First-principles data

Within HSE06 hybrid DFT, a substitutional zinc impurity at the gold site in BaAuCu (space group P-6m2) (site fraction 1/8) (remark: doubtful) is found to have a N(E) within ~0.4 eV of EF of 0.362 states/eV per atom.
Within GGA-PBEsol, Ca3Zn3Cd (space group Imm2) is found to have a N(E) within ~0.4 eV of EF of 0.685 states/eV per atom, an arithmetic mean of the Voigt and Reuss shear moduli of 17.43 GPa, a Hill Young's modulus EH of 45.23 GPa, a maximum zone-centre phonon frequency ω_max of the modelled cell of 186.4 cm^-1, a mixing energy relative to Ca3Zn4 and Ca3Cd4 in the Immm structure of 19.04 meV/atom and a Voigt-Reuss-Hill Poisson ratio ν_VRH of 0.297.
Within HSE06 hybrid DFT, a substitutional gold impurity at the platinum site in CaYPt2 (space group Fm-3m) (site fraction 1/16) is found to have a N(E) within ~0.4 eV of EF of 0.398 states/eV per atom.
Within GGA-PBEsol, Ba2Au3Ge (space group Pmm2) is found to have a N(E) within ~0.4 eV of EF of 0.531 states/eV per atom.